m-hafnium(IV) oxide, carbon-indium pair (C_O–In_Hf) | PBE0 | binding energy (positive if they attract) (C_O(+4) + In_Hf(-1) → C_O–In_Hf(+3)): 1.43 eV | binding energy (positive if they attract) (C_O(+1) + In_Hf(-1) → C_O–In_Hf(0)): 0.72 eV | binding energy (positive if they attract) (C_O(-2) + In_Hf(-1) → C_O–In_Hf(-3)): -0.19 eV